{"compound": "amorphous form of InGaZnO4", "system": "Zn atom (bonded to 4 O; 3.57 Å from the defect) at interstitial H (charge -1; as H on metal; nearest metals In at 1.8 Å, In at 2.0 Å, Ga at 3.0 Å, Ga at 3.0 Å and In at 3.1 Å)", "method": "r²SCAN", "remark": "such values missed their lab check; a learned potential made the glass; usually not the lowest form at this charge; includes a lasting rearrangement of the glass", "zinc-67 quadrupolar coupling C_Q [MHz]": 16.0, "quadrupolar asymmetry parameter ηQ": 0.30}
{"compound": "amorphous InGaZnO_x (In/Ga/Zn molar ratio 4/2/3)", "system": "Zn atom (bonded to 4 O at 1.95 to 2.01 Å), quenched structure 5, no defects", "method": "HSE06 on r2SCAN geometries", "remark": "such values missed their lab check; a learned potential made the glass", "zinc-67 quadrupolar coupling C_Q [MHz]": 29.3}